Compound & Space group & System & Functional & Remark & Largest lasting magnetic moment of any d shell in the paramagnetic regime [μB] & Largest unscreened (instantaneous) d-shell local moment [μB] \\
\hline
Li2MgCoN2 & R3m & - & PBEsol+DMFT & not the ground state & 2.781 & 2.822 \\
A15 Nb$_{3}$Ge & Pm$\bar{3}$n & magnesium atom occupying a niobium lattice site, 16.7% Mg doping & PBEsol+DMFT & - & 0.127 & 1.775 \\
1T-VS$_{2}$ & - & indium atom occupying a vanadium lattice site, 1/9 substitution & PBEsol+DMFT & - & 0.670 & 1.928 \\
ZnCu3O4 & Pm-3m & - & PBEsol+DMFT & - & 0.922 & 0.963 \\
Ni5O8 & C2/m & (100) surface, 4.5 Å film & PBEsol+DMFT & not the ground state & 1.827 & 1.909 \\
Ba$_{3}$FeNb$_{2}$O$_{9}$ (barium iron niobium oxide) & P$\bar{3}$m1 & - & PBEsol+DMFT & - & 3.827 & 3.858 \\
La2IrPd & Fm-3m & Mn substituting for Ir, 1 in 8 & PBEsol+DMFT & - & 3.789 & 3.875 \\
Mo$_{5}$Cr$_{3}$N$_{8}$ (molybdenum chromium nitride) & Pmm2 & neutral molybdenum vacancy (site 4 of 4), 32-atom simulation cell & PBEsol+DMFT & - & 1.611 & 2.343 \\
perovskite CuSeO$_{3}$ & Pnma & tellurium atom occupying a selenium lattice site, 12.5% Te doping & PBEsol+DMFT & - & 0.892 & 0.957 \\
Fe$_{3}$Co$_{5}$ intermetallic & R$\bar{3}$m & - & PBEsol+DMFT & - & 2.405 & 2.675 \\
HCuTlSeO5 & P21/m & Al substituting for Tl, 1 in 4 & PBEsol+DMFT & not the ground state & 0.947 & 0.985 \\
CoAl$_{5}$ intermetallic & P$\bar{3}$m1 & gallium atom occupying an aluminum lattice site (site 2 of 3), 1/20 substitution & PBEsol+DMFT & - & 0.332 & 1.383 \\